Calculated properties

* Nd(NO₃)(SO₄)·3H₂O in P2₁/m: r2SCAN+rVV10 S quadrupolar coupling magnitude 1.17 MHz, highest NQR transition frequency for S 0.590 MHz
* Ca₄NS in P2/m: r2SCAN+rVV10 S quadrupolar coupling magnitude 2.43 MHz, highest NQR transition frequency for S 1.31 MHz
* zirconium copper arsenide Zr₄CuAs in P4/mcc: r²SCAN Cu quadrupolar coupling magnitude 17.9 MHz, highest NQR transition frequency for Cu 8.93 MHz, zz component of the As electric-field-gradient tensor in its principal axis system 18.3 ×10²¹ V/m², electric field gradient asymmetry η at the arsenic nucleus 0.00, As quadrupolar coupling magnitude 138 MHz, highest NQR transition frequency for As 68.8 MHz
* ordered Sr₂In₀.₅Al₀.₅ in P1̄: r²SCAN Al quadrupolar coupling magnitude 5.14 MHz, highest NQR transition frequency for Al 1.42 MHz
* strontium bismuth bromide Sr₂BiBr in R3̄m: r2SCAN+rVV10 Bi quadrupolar coupling magnitude 183 MHz, highest NQR transition frequency for Bi 30.5 MHz, zz component of the Br electric-field-gradient tensor in its principal axis system -7.38 ×10²¹ V/m², electric field gradient asymmetry η at the bromine nucleus 0.00, Br quadrupolar coupling magnitude 55.1 MHz, highest NQR transition frequency for Br 27.6 MHz
* C₁₅H₈ClNO₂ in P1̄: r2SCAN+rVV10 Cl quadrupolar coupling magnitude 69.1 MHz, highest NQR transition frequency for Cl 34.6 MHz
* barium calcium cadmium fluoride BaCaCd₂F₈ in Pmmm: r²SCAN Ca quadrupolar coupling magnitude 1.52 MHz, highest NQR transition frequency for Ca 0.305 MHz, zz component of the Cd electric-field-gradient tensor in its principal axis system 1.39 ×10²¹ V/m², electric field gradient asymmetry η at the cadmium nucleus 0.39
* Y5Al2Ge in I4/mcm: r²SCAN Ge quadrupolar coupling magnitude 5.01 MHz, highest NQR transition frequency for Ge 0.835 MHz